Computed values

| Crystal | Symmetry | System | Functional | Result |
|---|---|---|---|---|
| tetragonal SnOS | P-4m2 | keeping the ZrOS lattice | GW (G₀W₀@PBEsol) | computed electronic band gap 1.23 eV |
| InS | - | free-standing 2D crystal | r²SCAN | CBM depth below vacuum 4.53 eV |
| tetragonal ZnCdAl | P4mm | uniaxially strained by -3% along [110], zero transverse strain | GGA-PBEsol | computed electronic band gap 0.00 eV |
| monoclinic LiAg3Cl4 | C2/m | -1.5% (001) biaxial strain | HSE06@PBE | computed minimum direct band gap 3.010 eV |